First-principles data

With HSE06@PBE, we obtain for GeSnO4 (P-4m2) a theoretical electronic band gap of 2.06 eV.
With PBE+D3(BJ), we obtain for GeSi5N8 (Pm) (-2% uniaxial strain along [100]) a theoretical electronic band gap of 3.84 eV.
Calculations on TlInN2 (Cm) with GGA-PBEsol yield a theoretical electronic band gap of 0.00 eV.
Calculations on wurtzite boron phosphide (P6_3mc) with vdW-DF-C09 yield a theoretical electronic band gap of 1.07 eV. In experiments on BP (zinc blende, F-43m), the band gap is 2.0 eV.